Computed values

* TiSi2O6 (C222, no. 21), +1% (001) biaxial strain: PBEsol energy relative to the unstrained cell 1.008 meV/atom, mean in-plane stress, positive in tension 1.020 GPa